At the LAK on r2SCAN geometries level, an O atom (bonded to 2 Ga and 1 Zn at 1.79 to 1.94 Å) in amorphous Ga-Zn oxide (Ga:Zn = 1:1) (defect-free, quenched sample 4) (remark: such values missed their lab check; a learned potential made the glass) shows a ¹⁷O quadrupolar coupling constant C_Q of 5.09 MHz. At the RPBE ΔSCF on r2SCAN+rVV10 geometries level, a Cl atom (bonded to Ti of the surface; one of 2 alike) of reacted SiCl2 (split into Si (on Si and Ti) and 2 × Cl (on Ti)) on clean C54 TiSi2(001) surface (coverage 0.64 per nm²) (remark: its lab check passed, but had no case like this; the thin slab distorts; the surface is metastable, as it has a lower form; other products may be lower) shows a Cl 2p3/2 binding energy (referenced to the Fermi level, calibrated to one measured line) of 197.99 eV.